amorphous In-Zn oxide (In:Zn = 1:1), O atom (bonded to 4 In; 3.48 Å from the defect) at interstitial H (charge -1; as H on metal; nearest metals Zn at 1.7 Å, In at 1.8 Å, In at 3.1 Å, Zn at 3.1 Å and In at 3.3 Å) by LAK on r2SCAN geometries (remark: such values missed their lab check; a learned potential made the glass; usually not the lowest form at this charge; includes a lasting rearrangement of the glass) => oxygen-17 quadrupolar coupling C_Q -0.93 MHz
bare Si(001) slab with the (2×1) reconstruction, band of the antisymmetric deformation of SiH3 bonded to Si (mixed with the scissor of SiH2 bonded to C and Si; 2 modes per cell) at the reacting site after the step Si2H6(g) → Si2H5* + H* (at the two atoms of one dimer (bare Si and bare C)), supercell cross-section 2.4 nm² by rev-vdW-DF2 (remark: the product may have lower forms) => ω_harm (intensity-weighted mean) 889 cm⁻¹
capture of a free electron by vapor-phase Al(CF3)Cl with dissociation to AlCl⁻ + CF3 by ωB97M-V//ωB97X-D3(BJ) (remark: not checked against measurements) => thermochemical threshold Eth(0 K) 1.17 eV
GaN (P63mc) with Be on 2.78% of the Ga sites (1.2×10²¹ cm⁻³), periodic array of neutral dopants, at the undoped r2SCAN lattice, no spin-orbit coupling by HSE06 on r2SCAN geometries (remark: not checked against measurements) => zone-folding-corrected Fermi velocity ratio vF(doped)/vF(undoped band) 1.06, spectral weight retained by the unfolded band at EF 90 %, fraction of the band's weight on beryllium at the Fermi surface 0.6 %, wavefunction weight of the undoped band on the replaced atom at kF 0.6 %
a-Al2O3 slab with 7.2 surface OH per nm², reaction O-[C2H6ClSi]* + MoO2Cl2 → O-MoO2Cl* + [C2H6ClSi]Cl at a full inhibitor layer of dichlorodimethylsilane (bound by SiMe2Cl2 + H* → SiC2H6Cl* + HCl; 3.6 per nm²), simulation cell cross-section 1.11 nm² by r2SCAN+rVV10 (remark: one patch of a glass that a learned potential made; the slab has a lower form) => dTS(Si–Cl), reacting atoms 2.20 Å, dTS(Mo–O), reacting atoms 1.94 Å, dTS(Si–O), reacting atoms 2.24 Å, dTS(Mo–Cl), reacting atoms 2.65 Å
Pd(100) by DFT-PBEsol => work function Φ 5.24 eV
a-Ga-Zn-O (cation ratio Ga:Zn = 1:1), O atom (bonded to 2 Ga and 1 Zn; 3.62 Å from the defect) at an O vacancy (charge +2; the missing O was bonded to 2 Ga and 2 Zn; nearest metals Ga at 2.5 Å, Zn at 2.6 Å, Zn at 3.0 Å, Ga at 3.1 Å and Zn at 3.1 Å) by HSE06 on r2SCAN geometries (remark: such values missed their lab check; a learned potential made the glass) => oxygen-17 quadrupolar coupling C_Q 7.07 MHz
amorphous InGaZnO4 with 6.9 OH per nm², reaction HfCl4 → HfCl3* + Cl*, 1.16 nm² cell by optB88-vdW//r2SCAN+rVV10 (remark: r2SCAN+rVV10 missed its lab check on barriers; a lower path may exist; an unconfirmed saddle; one patch of a glass that a learned potential made; other bonds change too; the slab has a lower form) => ΔETS (vs. separated reactants) -1.70 eV
a-SiO2 slab with 4.1 surface OH per nm², reaction O-[C5H15N2Si]* + MoCl5 → O-MoCl4* + [C5H15N2Si]Cl at a full inhibitor layer of tris(dimethylamino)(methyl)silane (bound by SiMe(NMe2)3 + H* → SiC5H15N2* + C2H7N; 1.4 per nm²), less one molecule per cell,, 1.45 nm² supercell, gas pressure 10 Pa by transition-state theory on HSE06-D3(BJ)//r2SCAN+rVV10 (remark: not checked against measurements; one patch of a glass that a learned potential made; the slab has a lower form; with estimated vibrations) => log10 of the rate constant from the adsorbed state in s⁻¹ at 400 °C -11.1
RuCp2 adsorbed on bare TiN(111), ending in Ti, molecularly adsorbed at 1.08 per nm² by r2SCAN+rVV10 (remark: this method missed its lab check; partly dissociated, with a bond stretched by over 18%; may include a change of the slab's magnetic state; the slab's magnetism is unchecked; the slab's magnetism is probably much exaggerated; at best metastable, as a reacted form is lower in r2SCAN+rVV10) => adsorbate binding energy Eb (more negative = stronger binding) -4.32 eV
amorphous indium gallium zinc oxide with an atomic ratio of In:Ga:Zn = 2:1:1, O atom (bonded to 3 In and 1 Zn; 3.44 Å from the defect) at an O vacancy holding two H (charge +2; as one H on metal and a hydroxyl; the missing O was bonded to 4 In; nearest metals In at 2.0 Å, In at 2.3 Å, In at 2.4 Å, In at 2.7 Å and In at 3.6 Å) by HSE06 on r2SCAN geometries (remark: such values missed their lab check; a learned potential made the glass) => oxygen-17 quadrupolar coupling C_Q -3.95 MHz
gaseous C2H3Cl, name: chloroethylene by ωB97M-V//ωB97X-D3(BJ) => proportion of C 2p character in the vertically ionised molecular orbital 61 %, proportion of Cl 3p character in the vertically ionised molecular orbital 36 %, rms radius of the hole orbital for vertical ionization 1.6 Å
hydrogenated amorphous carbon (a-C:H) with 36% H (modelled as C96H54), one Xe atom, at one cell's bottleneck, in a ring of 24 C atoms, centred 1.79 Å from the nearest atom of the undisturbed glass, closest contact Xe to H 2.27 Å by transition-state theory on r2SCAN+rVV10 (remark: not checked against measurements; the glass is a bond-switching model; uncertain by an order of magnitude or more; a real film may be far more permeable) => log_10 of the 25 °C dilute-gas permeability through that cell, expressed in mol s⁻¹ m⁻¹ Pa⁻¹ -71.6, log_10 of the 200 °C dilute-gas permeability through that cell, expressed in mol s⁻¹ m⁻¹ Pa⁻¹ -50.5, log_10 of the 400 °C dilute-gas permeability through that cell, expressed in mol s⁻¹ m⁻¹ Pa⁻¹ -39.8
a-WO3 with 4.1 OH/nm² (W native oxide model), reaction O-H* + Ru(cymene)(chd) → O-Ru(chd)(cymene·H)* (Ru(cymene)(chd) = (1,3-cyclohexadiene)(p-cymene)ruthenium), 1.46 nm² supercell, gas pressure 10 Pa by transition-state theory on HSE06-D3(BJ)//r2SCAN+rVV10 (remark: r2SCAN+rVV10 missed its lab check on sticking probabilities; a lower path may exist; its electronic state is in doubt; one patch of a glass that a learned potential made) => log kb (base 10, backward reaction, s⁻¹) at 250 °C -4.4
gas-phase ion-pair formation e⁻ + C6HF5 → C6HF4⁺ (SMILES Fc1[c]cc(F)c(F)c1F) + F⁻ + e⁻, parent molecule: pentafluorobenzene by r2SCAN-D4//ωB97X-D3(BJ) (remark: not checked against measurements) => thermochemical threshold Eth(0 K) 11.14 eV
Ge(100)-(2×1), with one H on each dimer atom, band of the Ge-H stretch of GeH bonded to three Ge (2 modes per cell) at the reacting site after the step Ge-H* + MoO2Cl2 → Ge-MoO2Cl* + HCl, 1.3 nm² cell by DFT-PBEsol (remark: not checked against measurements; the product may have lower forms) => IIR per cell (E ⊥ surface) 18 km/mol